Calculated properties

| crystal | symmetry | case | functional | result |
|---|---|---|---|---|
| LaSiZn | P-6m2 | - | r²SCAN+SOC | density of electronic states g(E) within roughly 0.4 eV on either side of the Fermi level 0.604 states/eV per atom |
| CdMgTe5Zn3 | Imm2 | - | HLE17 | hole effective mass (harmonic mean over directions) 0.347 m0 |
| SrLa2ZrO6 | R-3 | - | r²SCAN | atomic volume 16.0 Å3/atom |
| HfN4Nb3 | Pmm2 | - | MACE-MPA-0 (machine-learned potential) | E_f -1.27 eV/atom |
| LiP3Si2 | Imm2 | - | rev-vdW-DF2 | lowest ω_opt(Γ) (< 0 if imaginary) 94.60 cm⁻¹ |
| Cl2IRb | P63/mmc | - | GAM | theoretical min. direct gap 2.043 eV |
| B2CoLa2NiRh4 | I4/mmm | - | GGA-PBEsol | lowest ω_opt(Γ) (< 0 if imaginary) 63.29 cm⁻¹ |
| Cu4Sn | I4/m | (001) plane strained biaxially by -1.6% | HSE06 | lowest ω_opt(Γ) (< 0 if imaginary) 101.4 cm⁻¹ |